bare W(110) vs. amorphous Si3N4 (4.3 nm⁻² NH2, 4.3 nm⁻² NH), initial uptake of tetrakis(dimethylamido)hafnium after the inhibitor isopropanol (100 Pa; a full layer wherever it stays), P_prec = 10 Pa
functional: transition-state theory on rev-vdW-DF2//r2SCAN+rVV10 (no better than guessing on published processes)
remark: this method missed its lab check on sticking probabilities; first steps on ideal surfaces, not a film's selectivity; one patch of a glass that a learned potential made; the slab has a lower form; this approach missed its lab check on selectivity; uptake on Si3N4 is rough; uptake on W(110) may be too low
log10 of the uptake rate on W(110) over that on Si3N4 (150 °C): -17.8
log10 of the uptake rate on W(110) over that on Si3N4 (250 °C): -14.5
log10 of the uptake rate on W(110) over that on Si3N4 (350 °C): -12.1